Computed values

Crystal & Symmetry & Case & Method & Result \\
\hline
protoenstatite (MgSiO$_3$) & - & electrons as charge carriers & HSE06+SOC & peak τ-scaled power factor σS²/τ at 300 K 2.8 ×10¹⁰ W/(m K² s); peak τ-scaled power factor σS²/τ at 600 K 7.6 ×10¹⁰ W/(m K² s); peak τ-scaled power factor σS²/τ at 900 K 14 ×10¹⁰ W/(m K² s) \\
Y$_3$ScO$_6$ & Ia$\bar{3}$ & electrons as charge carriers & r²SCAN+SOC & peak τ-scaled power factor σS²/τ at 300 K 3.3 ×10¹⁰ W/(m K² s); peak τ-scaled power factor σS²/τ at 600 K 8.5 ×10¹⁰ W/(m K² s); peak τ-scaled power factor σS²/τ at 900 K 13 ×10¹⁰ W/(m K² s) \\
BeGeN2 & I-42d & holes & r²SCAN+SOC & Seebeck coefficient S at T = 900 K and doping concentration 1e+18 cm⁻³ 774 μV/K; Seebeck coefficient S at T = 900 K and doping concentration 1e+19 cm⁻³ 575 μV/K; Seebeck coefficient S at T = 900 K and doping concentration 1e+20 cm⁻³ 378 μV/K; Seebeck coefficient S at T = 900 K and doping concentration 1e+21 cm⁻³ 191 μV/K \\
Y2SiO5 & P21/c & at 600 K & r2SCAN & κ$_{lat}$ 1.8 W/m·K; lattice thermal conductivity κ$_l$ in the absence of isotopic disorder 1.8 W/m·K; lattice thermal conductivity at a grain size of 100 nm 1.7 W/m·K; lattice thermal diffusivity α$_L$ 0.60 mm²/s; isochoric heat capacity per unit volume 2.99 MJ/(m³ K); heat-capacity-weighted mean anharmonic linewidth relative to frequency (%) 5.3 \\